Simulation summary

Sc₂SnAs (#166)
functional: HSE06
density of states within about 0.2 eV of the Fermi level: 0.289 states/eV per atom
mean Fermi velocity: 6.427 10⁵ m/s

NbSn₂S₂Se₄ (#156)
functional: HSE06
density of states within about 0.2 eV of the Fermi level: 0.264 states/eV per atom

Ir₂CoNi (#12), -0.75% uniaxial deformation along [100]
functional: HSE06
density of states within about 0.2 eV of the Fermi level: 0.402 states/eV per atom
spin polarisation near the Fermi level: -23.93 %
largest spin moment on one atom: 2.397 μB
energy relative to the unstrained cell: 1.002 meV/atom
uniaxial stress, positive in tension: -3.318 GPa

Nb₃Zn₂ (#139)
functional: optB88-vdW
density of states within about 0.2 eV of the Fermi level: 0.874 states/eV per atom

HfTiZnGa (#119)
functional: HSE06
density of states within about 0.2 eV of the Fermi level: 0.583 states/eV per atom
mean Fermi velocity: 3.943 10⁵ m/s

V₄In₃ (#191)
functional: AM05+SOC
remark: not the ground state; doubtful
density of states within about 0.2 eV of the Fermi level: 1.123 states/eV per atom

CuPd₂Sn (#225), using the HfPd₂Sn cell parameters
functional: r2SCAN
density of states within about 0.2 eV of the Fermi level: 0.420 states/eV per atom
mean Fermi velocity: 8.665 10⁵ m/s

W2Nb2CN (P3m1)
functional: optB86b-vdW
density of states within about 0.2 eV of the Fermi level: 0.505 states/eV per atom

Cu₃Ge (#221)
functional: r2SCAN
density of states within about 0.2 eV of the Fermi level: 0.301 states/eV per atom
mean Fermi velocity: 10.25 10⁵ m/s
shear modulus (Hill average): 50.03 GPa
Young's modulus (Hill average): 134.3 GPa
elastic constant C11: 193.2 GPa
elastic constant C12: 116.7 GPa

Ti₃CuAl₂ (#123)
functional: HSE12
density of states within about 0.2 eV of the Fermi level: 0.497 states/eV per atom

CoAuSn (#139)
functional: r2SCAN
density of states within about 0.2 eV of the Fermi level: 0.680 states/eV per atom

LiZrSe2 (P-3m1), -0.75% uniaxial strain along [0001]
functional: PBEsol
density of states within about 0.2 eV of the Fermi level: 0.391 states/eV per atom
mean Fermi velocity: 5.363 10⁵ m/s
energy relative to the unstrained cell: 0.297 meV/atom
uniaxial stress, positive in tension: -0.621 GPa